Relaxed structures from a DFT study of Mn on Ti's site in TiO2 (P42/mnm)

They can include metastable forms, forms that only their symmetry keeps from distorting, and reference structures, such as a clean host or a free molecule. Many lattices were held, and may come from another functional. Learned potentials proposed many of the starting structures, and made any amorphous part.

A supercell with the defect (1 Mn, 96 O and 47 Ti atoms, charge +1, net moment 4 μB), relaxed in HSE06:
144
Lattice="0 9.1924 8.8595 9.1924 0 -8.8595 0 9.1924 -8.8595" pbc="T T T"
O 7.791 7.791 -14.764
O 8.295 5.486 -13.28
Ti 6.946 6.904 -13.272
O 5.485 8.297 -13.282
O 8.301 10.089 -13.305
Ti 6.901 11.456 -13.281
Ti 9.146 4.539 -11.809
O 7.791 7.79 -11.813
Ti 4.557 9.121 -11.818
O 5.999 10.601 -11.815
O 7.789 12.383 -11.816
Ti 9.162 13.756 -11.804
O 8.299 5.484 -10.339
Ti 6.871 6.858 -10.332
O 5.482 8.298 -10.339
O 3.675 10.093 -10.318
O 8.295 10.08 -10.341
Ti 6.86 11.45 -10.338
O 5.492 12.899 -10.336
O 8.296 14.684 -10.336
O 7.78 3.19 -8.862
O 5.997 5.999 -8.86
O 3.193 7.783 -8.859
O 7.785 7.784 -8.861
Ti 9.143 9.142 -8.861
Ti 4.569 9.184 -8.86
O 5.997 10.595 -8.861
O 7.788 12.384 -8.859
Ti 9.133 13.748 -8.856
O 8.314 0.874 -7.434
Ti 6.905 2.366 -7.397
O 5.493 3.703 -7.388
O 3.697 5.488 -7.386
O 8.302 5.486 -7.382
Ti 2.267 6.889 -7.401
Ti 6.845 6.871 -7.379
O 0.87 8.309 -7.434
O 5.482 8.297 -7.382
O 3.675 10.095 -7.401
O 8.295 10.079 -7.377
Ti 6.851 11.503 -7.365
O 5.492 12.899 -7.385
O 8.296 14.686 -7.384
Ti 2.402 11.6 -7.3
Ti 6.941 16.113 -7.348
O 6.005 1.398 -5.909
O 3.192 3.191 -5.91
O 7.801 3.181 -5.917
Ti 4.557 4.61 -5.892
Ti 9.181 4.611 -5.9
O 1.396 6.007 -5.911
O 6.003 6.007 -5.91
O 3.176 7.803 -5.92
O 7.789 7.791 -5.907
Ti 4.538 9.137 -5.894
Ti 9.15 9.195 -5.915
Ti 0.042 9.279 -5.942
O 1.411 10.606 -5.904
O 5.995 10.602 -5.905
O 3.206 12.4 -5.887
O 7.788 12.383 -5.907
Ti 9.183 13.737 -5.906
Ti 4.632 13.872 -5.886
O 6.011 15.203 -5.91
O 5.498 3.713 -4.433
O 3.71 5.495 -4.434
O 8.297 5.488 -4.439
Ti 2.223 6.876 -4.423
Ti 6.917 6.932 -4.441
O 0.893 8.3 -4.441
O 5.485 8.295 -4.439
O 3.697 10.086 -4.428
O 8.3 10.086 -4.419
Ti 6.872 11.428 -4.425
Ti 2.277 11.491 -4.37
O 0.896 12.892 -4.428
O 5.496 12.903 -4.425
O 3.711 14.689 -4.427
O 3.207 3.206 -2.974
Ti 4.68 4.636 -2.972
O 1.41 5.997 -2.953
O 6.012 6.011 -2.95
O 3.191 7.788 -2.955
O 7.79 7.791 -2.955
O 1.401 10.595 -2.953
O 3.191 12.383 -2.95
Ti 4.617 13.758 -2.96
O 6.005 15.195 -2.95
Ti 0 9.161 -2.942
Ti 4.562 9.186 -2.945
O 6.006 10.588 -2.95
O 7.802 12.368 -2.943
O 1.398 15.198 -2.949
O 3.179 16.991 -2.944
Ti 2.409 2.404 -1.56
O 0.903 3.678 -1.463
O 3.71 5.496 -1.475
Ti 2.331 6.872 -1.488
Ti 6.927 6.937 -1.505
O 0.889 8.3 -1.482
O 5.494 8.298 -1.476
O 3.699 10.085 -1.479
Ti 2.28 11.481 -1.454
O 0.89 12.889 -1.479
O 5.489 12.892 -1.474
O 3.698 14.68 -1.473
Ti 2.292 16.031 -1.458
O 8.311 10.065 -1.426
Ti 6.905 11.467 -1.446
O 0.87 17.503 -1.426
O 1.32 1.321 0
O 3.171 3.174 -0.001
Ti 0.059 4.649 0.007
Ti 4.669 4.675 0.004
O 1.404 6 -0.004
O 6.015 6.015 -0.001
O 3.194 7.791 0
O 7.812 7.813 0
Mn 9.128 9.128 0.001
Ti 4.617 9.194 0.006
O 1.406 10.6 -0.001
O 5.994 10.597 -0.001
O 3.19 12.382 0
Ti 4.572 13.764 0.001
O 1.406 15.188 0
O 0.906 3.682 1.46
O 3.712 5.497 1.476
Ti 2.332 6.953 1.495
O 0.892 8.3 1.48
O 5.496 8.301 1.476
O 3.701 10.087 1.477
Ti 2.286 11.461 1.453
O 0.89 12.889 1.478
O 1.405 5.998 2.955
O 3.188 7.788 2.955
Ti 4.637 9.221 2.955
O 1.403 10.594 2.951
Ti 2.252 6.886 4.43
O 0.894 8.301 4.446
O 3.7 10.089 4.427
Ti 2.302 11.463 4.37
O 0.894 12.89 4.427
Ti 0.088 9.234 5.938
O 1.414 10.603 5.903
